- Sc$_3$Cu$_3$Se$_4$S$_2$ (space group Cm, No. 8): hybrid DFT (HSE06) calculated energy band gap 1.75 eV
- TaRhNiZn (100) surface (space group I$\bar{4}$m2, No. 119), 7.7 Å film: DFT (r2SCAN) calculated energy band gap 0.00 eV